| Compound | Symmetry | Case | lab value | Method | Remark | Result |
|---|---|---|---|---|---|---|
| bismuth disulfide(010) | C2/m | outermost layer BiS₂, subsurface BiS₂, from the bulk band edges | - | r2SCAN+rVV10 | - | electron affinity 4.05 eV |
| MgCdSe₂ | R3m | Mg vacancy defect | - | r2SCAN+rVV10 with HSE06 band edges | - | emission width at 300 K (electron capture at charge -1) 0.40 eV |
| CoNi₇Si₈(010) | P-1 | outermost layer Si, subsurface Ni, Si, Ni, Ni, Si and Co | - | r2SCAN meta-GGA | - | work function 4.51 eV |
| Rb₄CuSi₂O₇(1-21) | P-1 | outermost layer O (out of SiO), subsurface Si (out of SiO) and RbO | - | r2SCAN meta-GGA | - | theoretical gap at face 1.69 eV |
| Ba₂ZnN₂(101) | I4/mmm | outermost layer Ba, subsurface N, from the bulk band edges | - | r2SCAN meta-GGA | The ionisation energy lies outside the usual range, so it may be wrong | ionization energy 1.66 eV |
| calcium metagermanate | P-1 | substitutional Cl on the O site, site 2i at 0.09 0.1 0.1, in the growth that favours it most | - | r2SCAN with HSE06 band edges | - | formation energy with Fermi level at valence band top (charge +1) -1.34 eV; formation energy with Fermi level at valence band top (charge 0) 2.68 eV; formation energy with Fermi level at valence band top (charge -1) 5.82 eV |
| CdInSbS(0001) | R3m | outermost layer Cd, subsurface S and, on the other side, outermost layer Sb, subsurface In | - | r2SCAN+rVV10 | - | mean surface energy 0.80 J/m²; mean tensile surface stress averaged over directions 0.5 N/m |
| Cu₂CdSiSeS₃(001) | Cm | outermost layer a half layer of Cu, subsurface 2 S, from the bulk band edges | - | HSE06 hybrid DFT | - | electron affinity 3.59 eV |
| Ba₂Bi₂O₇ | Imma | substitutional F on the O site, site 8h at 0 0.09 0.29, in equilibrium with the phases into which the crystal would decompose | - | r2SCAN with HSE06 band edges | further charges may be stable | formation energy with Fermi level at valence band top (charge +1) -1.18 eV |
| scheelite SrWO4 | I41/a | neutral Sr vacancy, Sr-rich | - | r2SCAN meta-GGA | - | formation energy 11.91 eV |
| Ag0.5Cu1.5CdSiS4 | Pmn21 | random alloy | - | r2SCAN meta-GGA | - | volume 19.8 Å³ per atom |
| Bi₂P₄O₁₃ | C2/c | substitutional N on the O site, site 4e at 0 0.27 0.25 | - | r2SCAN with HSE06 band edges | - | zero phonon line (electron capture at charge 0) 4.38 eV; relaxation energy (electron capture at charge 0) 1.54 eV; mean phonon energy (electron capture at charge 0) 92 meV; lower bound on the Huang Rhys factor (electron capture at charge 0) 16.7; classical barrier to nonradiative capture (electron capture at charge 0) 1.31 eV; emission peak if radiative (electron capture at charge 0) 2.84 eV |
| Sr2ZnSbP | P21/m | O on Sb's site, in the growth that favours it most | - | r2SCAN+rVV10 with HSE06 band edges | - | formation energy with Fermi level at valence band top (charge +1) 3.20 eV; formation energy with Fermi level at valence band top (charge 0) 3.60 eV; formation energy with Fermi level at valence band top (charge -1) 3.80 eV |
| Nb₃VSn₂C₂(10-10) | P3m1 | outermost layer Sn (out of Nb₂Sn), subsurface NbV (out of NbVSn) and 2 C and, on the other side, outermost layer Sn (out of NbVSn), subsurface 2 Nb (out of Nb₂Sn) and 2 C | - | r2SCAN meta-GGA | - | mean surface energy 1.72 J/m²; mean tensile surface stress averaged over directions 2.4 N/m |
| wurtsalt ZnZrN₂ | - | substitutional Li on the Zn site | - | r2SCAN with HSE06 band edges | - | transition level above valence band (0/-1) 0.01 eV; transition level below conduction band (0/-1) 3.20 eV |
| Hf₂N₂S | Immm | N interstitial | - | r2SCAN with HSE06 band edges | - | emission width at 300 K (electron capture at charge 0) 0.48 eV |
| Be2SeS | I-42d | Se vacancy | - | r2SCAN with HSE06 band edges | further charges may be stable | transition level above valence band (+2/+1) 1.96 eV; transition level below conduction band (+2/+1) 1.74 eV; transition level above valence band (+1/0) 2.10 eV; transition level below conduction band (+1/0) 1.59 eV |
| Sr₂MnGe₂OS₆ | P-42₁m | - | band gap 3.2 eV (tetragonal) | r2SCAN meta-GGA | - | theoretical least direct gap 2.41 eV |
| HgZnTe2 | P-4m2 | Co on Zn's site, in the growth that favours it most | - | r2SCAN+rVV10 with HSE06 band edges | - | formation energy with Fermi level in mid gap 0.32 eV |
| Li₇TaO₆ | R3 | substitutional Er on the Li site, site 3a at 0 0 0 | - | r2SCAN with HSE06 band edges | further charges may be stable; 4f levels left out | transition level above valence band (+2/+1) 4.87 eV; transition level below conduction band (+2/+1) 1.22 eV; transition level above valence band (+1/0) 5.25 eV; transition level below conduction band (+1/0) 0.84 eV |
| rhombohedral antimony(III) iodide | R-3 | substitutional Sn on the Sb site | - | r2SCAN+rVV10 with HSE06 band edges | - | transition level above valence band (0/-1) 0.91 eV; transition level below conduction band (0/-1) 1.70 eV |
| CaPt₂ | P6₃/mmc | dilute Mn impurity | - | r2SCAN meta-GGA | it replaces Pt | heat of solution at saturation 0.10 eV; change of volume 0.5 Å³ per solute atom; solute moment 4.0 μB |
| Cu₂HfTe₂Se | C2/m | substitutional N on the Te site, site 4i at 0.42 0 0.63 | - | r2SCAN with HSE06 band edges | - | transition level above valence band (0/-1) 0.02 eV; transition level below conduction band (0/-1) 0.86 eV |
| GaPSeS₃ | P1 | Se vacancy defect | - | HSE06 hybrid DFT | - | transition level above valence band (-1/-2) 2.30 eV; transition level below conduction band (-1/-2) 0.83 eV |